## pristine Ru(0001), reaction HfCp2Cl2 → Hf(C5H5)2Cl* + Cl* (HfCp2Cl2 = dichlorobis(cyclopentadienyl)hafnium) at a full inhibitor layer of (dimethylamino)trimethylsilane (bound by SiMe3(NMe2) → SiC5H14N* + ½ H2; 1.9 per nm²), surface cell area 1.57 nm²
r2SCAN+rVV10 results
remark: an unconfirmed saddle; the inhibitors move aside, over an unknown barrier
Bader charge of the reacting Ru atom at the transition state: 0.07 e
Bader charge of the reacting Hf atom at the transition state: 2.03 e
Bader charge of the reacting Cl atom at the transition state: -0.64 e